{"formula": "CaZn2As2", "sg": "P-3m1", "case": "neutral v_Zn defect", "xc": "DFT (r2SCAN)", "vacancy-induced change in total magnetic moment [Bohr magnetons]": 0.00}